Simulation summary

With optB88-vdW//rev-vdW-DF2, we obtain for the reaction Ru(Me-amd)2* → Ru(Me-amd)* + Me-amd* on Ru(0001) (Me-amd: N,N'-dimethylacetamidinate) (remark: this method puts whole depositions too far uphill) a reaction energy (each species adsorbed separately) of 0.04 eV. With LAK ΔSCF on r²SCAN geometries, we obtain for a Ga atom (with a share of the trapped electrons; neighbours O at 1.86, 1.92 and 1.95 Å; nearest metal Zn at 2.41 Å; 3.28 Å from the defect) at interstitial H (charge -1; as a hydroxyl; nearest metals Zn at 2.3 Å, Zn at 2.3 Å, Ga at 2.5 Å, Ga at 2.8 Å and In at 3.0 Å) in amorphous In-Ga-Zn-O (In:Ga:Zn = 1:1:2) (remark: not checked against measurements; a learned potential made the glass; metals trap two of the electrons, and in HSE06 such forms are almost never as stable as charge +1; without the cell's charged background, about 0.2 eV higher per unit of positive charge) a core-level Ga 2p binding-energy shift (relative to its element's mean in the defect-free film) of -0.56 eV. Calculations on the second transition state (TS2) on the pathway in which HF2⁻ attacks B(OH)2-NHSiH3 (a cluster representing SiBN) in water and breaks its B–N bond (3 further explicit waters, etchant at 1 mol/L, associative path; at this point: 2 H transfers) with ωB97M-V/SMD//B3LYP-D4 yield a B-N Wiberg bond order (bond to the leaving group) of 0.68, an intrinsic atomic orbital charge on the central B of 0.92 e and an intrinsic atomic orbital charge on the leaving N of -0.94 e. Calculations on gaseous SnCl2(NMe2) (name: dichloro(dimethylamido)tin) with ωB97M-V//ωB97X-D3(BJ) (remark: not checked against measurements) yield an adiabatic ionization energy of 7.99 eV, a vertical electron affinity of 2.54 eV, an adiabatic electron affinity of 3.13 eV and an anion vertical detachment energy of 3.77 eV. With ωB97X-D3(BJ), we obtain for gaseous NbCl5(PH3)⁺ (doublet, in loosely held pieces, cation of: pentachloro(phosphine)niobium) (remark: DFT may falsely share the charge between the ion's pieces) a shortest Nb-Cl distance of 2.215 Å and a Nb-P distance of 4.192 Å. With r²SCAN-D4//ωB97X-D3(BJ), we obtain for the gas-phase dissociative electron attachment e⁻ + ZnCl2(NCMe) → ZnCl(NCMe)⁻ (as loosely held pieces) + Cl (NCMe: acetonitrile) (remark: not checked against measurements) a thermochemical threshold energy at 0 K of 2.46 eV. With HSE06 on r²SCAN+rVV10 geometries, we obtain for Ti-site co-substituted α-PbO2-type TiO2 (2 Sc + 2 Ta, 8-f.u. cell) (most stable of the configurations tested, unstressed) (remark: the same calculation in r2SCAN+rVV10 missed its lab check; these methods wrongly put other TiO2 phases below rutile; the α-PbO2-type cell's phonons weren't tested) an energy relative to the rutile phase of -53.3 meV per formula unit. Calculations on Si–N bond scission by H3PO4 in water for the SiH2(NH2)–NHSiH3 cluster model of H-rich SiN_x or polysilazane (microsolvated by 3 extra waters, 1 mol/L etchant, associative route) with ωB97M-V/SMD//B3LYP-D4 (remark: this method missed its lab check; no saddle was found, so a constrained structure stands in for it) yield a Gibbs energy of the third transition state relative to the separated reactants (Si-N breaks, 25 °C) of -7.9 kJ/mol.